- diffusion of the pair of substitutional Sb and a vacancy on Si sites along the (112)[1-10] symmetric tilt grain boundary in C11b MoSi2: RPBE (remark: not checked against measurements) segregation energy relative to the same defect in bulk MoSi2 (negative = favourable) -2.97 eV